Calculated properties

DFT (r2SCAN) gives an O atom (bonded to 1 Ga and 2 Zn; 3.94 Å from the defect) at an O vacancy holding one H (charge -1; as H on metal; the missing O was bonded to 2 Ga and 1 Zn; nearest metals Zn at 1.7 Å, Ga at 1.9 Å, Zn at 2.5 Å, Zn at 3.0 Å and Ga at 3.1 Å) in amorphous Ga-Zn-O with Ga:Zn = 1:1 (remark: not checked against measurements; a learned potential made the glass; metals trap two of the electrons; includes a lasting rearrangement of the glass; without the cell's charged background, about 0.2 eV higher per unit of positive charge; with the core hole its sign may differ) an initial-state O 1s binding-energy shift (relative to its element's mean in the defect-free film) of 0.14 eV and an initial-state O 1s binding-energy shift (relative to the same atom without the defect) of 0.15 eV. optB88-vdW//rev-vdW-DF2 gives the dissociation of adsorbed C2H2 into adsorbed CHC and H on the Co/Si-terminated CoSi2(110) surface (remark: the same calculation in rev-vdW-DF2 missed its lab check) an activation barrier from the adsorbed reactant of 1.93 eV and an energy of the transition state relative to the gas-phase reactant of -0.63 eV. DFT (r2SCAN) gives a vacancy of B in BN [F-43m] (net spin 2 μB at charge +1 and 3 μB at charge 0, in a metastable form at charge +1) (remark: may be a broken-symmetry spin state; one charge would lose its carrier to a band; this method missed its lab check) a transition level above valence band (+1/0) of -0.22 eV and a transition level below conduction band (+1/0) of 5.22 eV. rev-vdW-DF2 predicts that the elementary step Si2H6* → SiH3SiH2* + H* on the Ir(111) surface precovered by 2.5 Me-amd nm⁻² (1.61 nm² cell, Me-amd: N,N'-dimethylacetamidinate) (remark: the saddle is mainly another motion than the bond's breaking; further bonds break past the saddle) has a Si-H distance in the transition state (breaking bond) of 1.55 Å, a magnitude of the transition state's imaginary frequency (rigid slab) of 53 cm-1, a net Bader charge on the adsorbate in the transition state of -0.01 e and a zero-point correction to the forward barrier of -0.03 eV. LAK on r2SCAN geometries predicts that an O atom (bonded to 1 In and 3 Zn; 3.18 Å from the defect) at an O vacancy (charge +2; the missing O was bonded to 2 In and 2 Zn; nearest metals In at 2.2 Å, Zn at 2.2 Å, In at 2.3 Å, Zn at 2.8 Å and Zn at 3.4 Å) in amorphous In-Zn oxide (In:Zn = 1:2) (remark: such values missed their lab check; a learned potential made the glass; the sign means little, as η is near 1) has a quadrupole coupling C_Q of ¹⁷O of 2.09 MHz. LAK on r2SCAN geometries gives a Ga atom (neighbours O at 1.78, 1.80 and 1.80 Å; nearest metal Zn at 2.99 Å; 2.55 Å from the defect) at an O vacancy (charge +2; the missing O was bonded to 3 Ga and 1 Zn; nearest metals Ga at 2.4 Å, Ga at 2.4 Å, Ga at 2.5 Å, Zn at 2.7 Å and Zn at 3.0 Å) in amorphous Ga-Zn oxide (Ga:Zn = 2:1) (remark: such values missed their lab check; a learned potential made the glass; includes a lasting rearrangement of the glass) a quadrupole coupling C_Q of ⁷¹Ga of 56.9 MHz and a field-gradient asymmetry η of 0.39. transition-state theory with Eckart tunneling on r2SCAN-D4//ωB97X-D3(BJ) (ωB97X-V for some structures) gives the gas-phase reaction Ru(cymene) + C6H5OH → RuH(OC6H5)(cymene) (second reactant: a molecular model of a phenolic hydroxyl; surface modeled: an oxidised carbon mask, or a resist; cymene: p-cymene) (remark: not checked against measurements; another of the model's groups binds in the highest saddle, which may lie too low; needs a change of spin, so may be far slower; another path, which needs no crossing of spins, may set the rate; overstated, as the saddle lies below the reactants) a log10 of the rate constant in cm³ molecule⁻¹ s⁻¹ (100 °C, singlet path, high-pressure limit) of -9.6, a log10 of the rate constant in cm³ molecule⁻¹ s⁻¹ (200 °C, singlet path, high-pressure limit) of -9.5, a log10 of the rate constant in cm³ molecule⁻¹ s⁻¹ (300 °C, singlet path, high-pressure limit) of -9.5 and a log10 of the rate constant in cm³ molecule⁻¹ s⁻¹ (400 °C, singlet path, high-pressure limit) of -9.9. DFT (r2SCAN) gives Se on Si's site next to Sn on Si's site in diamond cubic Si [Fd-3m] (net spin 1 μB at charge +1 and 0 μB at charge 0) (remark: such values missed their lab check) a relaxation energy (charge +1, from the geometry of charge 0) of 0.01 eV, a Huang Rhys factor (charge +1, from the geometry of charge 0) of 0.43, an effective phonon energy (charge +1, along the +1/0 configuration coordinate) of 33 meV, a relaxation energy (charge 0, from the geometry of charge +1) of 0.01 eV, a Huang Rhys factor (charge 0, from the geometry of charge +1) of 0.42 and an effective phonon energy (charge 0, along the +1/0 configuration coordinate) of 32 meV.